First-principles data

r2SCAN predicts that Al at the Σ13 (510)[001] STGB in fcc Cu (1 solute atom per 0.98 nm²) (remark: this method missed its lab check) has a minimum segregation energy over all sites, relative to a substitutional site in bulk Cu (negative if bound) of -0.18 eV.